Computed values

compound	space group	case	method	result
rhombohedral cadmium metastannate	-	under uniaxial strain of -0.75% in the [11-20] direction	DFT (LDA)	strain energy per atom 0.395 meV atom⁻¹; uniaxial stress σ (positive in tension) -1.305 GPa
Cd2PbSeTe2	Cm	under uniaxial strain of -0.75% in the [010] direction	DFT (r2SCAN)	strain energy per atom 0.200 meV atom⁻¹; uniaxial stress σ (positive in tension) -0.239 GPa
zinc titanium nitride	I-42d	(001) biaxial strain, ε = +3%	SG4	strain energy per atom 9.589 meV atom⁻¹; mean biaxial stress (tension positive) 4.293 GPa
stannous bromide	C2/m	under uniaxial strain of +1.5% in the [100] direction	rVV10	strain energy per atom 0.191 meV atom⁻¹; uniaxial stress σ (positive in tension) 0.133 GPa
BaCa4Cd	P4/mmm	under biaxial strain of +3% in the (001) plane, other dimensions fixed	PET-OMAD-S (machine-learned potential)	strain energy per atom 8.520 meV atom⁻¹; mean biaxial stress (tension positive) 1.126 GPa
Pb2SnSTe2	P3m1	+0.8% biaxial strain in the (0001) plane	r2SCAN+rVV10	strain energy per atom 0.859 meV atom⁻¹; mean biaxial stress (tension positive) 0.558 GPa
ordered In0.5Ga0.5N	R3m	under biaxial strain of +2% in the (0001) plane, other dimensions fixed	DFT (PBEsol)	strain energy per atom 10.58 meV atom⁻¹; mean biaxial stress (tension positive) 6.644 GPa
L12 Co3Ti	Pm-3m	(001) biaxial strain, ε = +0.75%	MEAM (force field)	strain energy per atom 1.171 meV atom⁻¹; mean biaxial stress (tension positive) 2.123 GPa
4H-zinc sulphide	-	under uniaxial strain of +1% in the [0001] direction	Stillinger-Weber (force field)	strain energy per atom 0.385 meV atom⁻¹; uniaxial stress σ (positive in tension) 0.632 GPa
Zn2PN3	Cmc21	+2% uniaxial strain along [100]	DFT (PBEsol)	strain energy per atom 3.444 meV atom⁻¹; uniaxial stress σ (positive in tension) 5.309 GPa
Ag3Te4V	P-43m	(110) biaxial strain, ε = -1%	DFT (r2SCAN)	strain energy per atom 0.635 meV atom⁻¹; mean biaxial stress (tension positive) -0.306 GPa
kagome iron germanide	-	(10-10) biaxial strain, ε = +1.5%	MACE-MPA-0 (machine-learned potential)	strain energy per atom 4.931 meV atom⁻¹; mean biaxial stress (tension positive) 3.551 GPa